First-principles data

DFT (r2SCAN) gives LaCoZn2 in R3m a net magnetization of 0.00 μB/atom. DFT (r2SCAN) predicts that Co4Al3Ge in Pmmm has a net magnetization of 0.00 μB/atom. r2SCAN+rVV10 predicts that SrUBr6 in C2/c has a net magnetization of 0.25 μB/atom. DFT (r2SCAN) predicts that Sc4Mg3Co in P4/mmm has a net magnetization of 0.12 μB/atom. DFT (r2SCAN) gives Np2Co2In in P4/mbm a net magnetization of 1.21 μB/atom. DFT (r2SCAN) predicts that La4Ag3In2 in C2/m has a net magnetization of 0.10 μB/atom. r2SCAN+U gives CoSO4·H2O in C2/c a net magnetization of 0.00 μB/atom. DFT (r2SCAN) predicts that CoNiZnAl in P4mm has a net magnetization of 0.00 μB/atom. DFT (r2SCAN) gives Ba3MgGa3 in P63/mmc a net magnetization of 0.08 μB/atom. r2SCAN+rVV10 gives K3Pu2HfSe6 in C2/m a net magnetization of 0.92 μB/atom. r2SCAN+rVV10 predicts that Na3CeNp2Te6 in C2/m has a net magnetization of 0.75 μB/atom. DFT (r2SCAN) gives Ni5Rh4Zn in C2/m a net magnetization of 0.71 μB/atom. r2SCAN+rVV10 gives Rb3NpPu3S8 in R-3m a net magnetization of 1.20 μB/atom. DFT (r2SCAN) predicts that CeNiSn3 in Cmmm has a net magnetization of 0.00 μB/atom. r2SCAN+U predicts that CuCo2O4 (copper cobaltite) in R3m has a net magnetization of 0.00 μB/atom. DFT (r2SCAN) predicts that CoRhIO6 in P-31c has a net magnetization of 0.00 μB/atom. DFT (r2SCAN) predicts that Hf3ZrFe4 in P4/mmm has a net magnetization of 0.00 μB/atom. DFT (r2SCAN) predicts that Ba4CdIn in P4/mmm has a net magnetization of 0.05 μB/atom. r2SCAN+U gives Tl2Fe2O7 in R-3m a net magnetization of 0.72 μB/atom. r2SCAN+rVV10 gives CsTl2CuBr5 in I4/mcm a net magnetization of 0.00 μB/atom. r2SCAN+U+rVV10 predicts that NaIn3Cr2Cl9 in C2/m has a net magnetization of 0.47 μB/atom. DFT (r2SCAN) predicts that La8RuAg2C in P-1 has a net magnetization of 0.08 μB/atom. DFT (r2SCAN) predicts that CrPt9Sb2 in P4/mmm has a net magnetization of 0.00 μB/atom. DFT (r2SCAN) predicts that Ca3SiN in Pm-3m has a net magnetization of 0.12 μB/atom.